Calculated properties

Calculations on the reaction AlCl3 → AlCl2* + Cl* at a full inhibitor layer of (dimethylamino)trimethylsilane (bound by SiMe3(NMe2) → SiC5H14N* + ½ H2; 2.0 per nm²) on bare W(110) (1.48 nm² cell) with r²SCAN+rVV10 (remark: not checked against measurements; the inhibitors move aside, over an unknown barrier; the top may be a constrained point on the way into the layer) yield an apparent barrier (transition state vs. separated reactants) of -0.68 eV.

With rev-vdW-DF2, we obtain for an interstitial tungsten atom inside an isolated WSe$_2$ monolayer (2H polytype) with both in-plane lattice constants reduced by 2% (remark: the same atoms are lower as another defect; not checked against measurements) a zero-charge defect formation energy, bcc tungsten metal reservoir of 6.38 eV, an energy of formation when neutral, tungsten-rich environment of 6.38 eV and an energy of formation when neutral, selenium-rich environment of 7.82 eV.